Calculated properties

isolated Co adatom on Ta(110) whose top layer contains Bi at a fraction of 1/4 by RPBE (remark: not checked against measurements; the adatom is metastable, as it's lower once it enters or rearranges the surface; it may sink or react before it hops; probably depends on the cell's size; functionals disagree on its spin; the added element's arrangement is assumed) => exchange diffusion barrier with a surface atom 0.214 eV